DFT results

Calculations on YTiSiH in No. 129 with r2SCAN meta-GGA yield a formation energy of -0.78 eV per atom.
With r2SCAN+rVV10, we obtain for CsNi3In5 in P6/mmm a formation energy of -0.20 eV per atom.
Calculations on Tl4AgNb3O14 in R-3m with r2SCAN meta-GGA yield a formation energy of -1.75 eV per atom.
Calculations on CoSc9Ga2Ta3Nb9O48 in No. 3 with r2SCAN meta-GGA yield a formation energy of -3.15 eV per atom.
With r2SCAN meta-GGA, we obtain for Y2SnTe in R-3m a formation energy of -1.27 eV per atom.
Calculations on LiLa2AgTe4 in No. 81 with r2SCAN+rVV10 yield a formation energy of -1.34 eV per atom.
With r2SCAN meta-GGA, we obtain for MgTi2ON2 in No. 139 a formation energy of -2.26 eV per atom.
Calculations on TiO2 (titanium dioxide) in No. 11 with r2SCAN meta-GGA yield a formation energy of -3.23 eV per atom. In the lab, TiO2 (phase not stated) shows a formation enthalpy of -944.7 kJ/mol (298 K).